| Crystal | Case | Method | Remark | Binding energy before reaction (negative if bound) [eV] | Reaction energy from separated reactants to separated products [eV] | E$_{rxn}$ with the gaseous product still adsorbed, relative to the separated reactants [eV] | ΔE$_{des}$ of the gaseous product [eV] |
|---|---|---|---|---|---|---|---|
| H-covered Si(001)-2×1 | reaction AsH3(g) + H* → AsH2* + H2(g) (exchange with a surface group; the two bonds swap partners) at a surface Si atom, 2.36 nm² cell | RPBE//r²SCAN+rVV10 | not checked against measurements | 0.20 | -0.17 | -0.14 | -0.04 |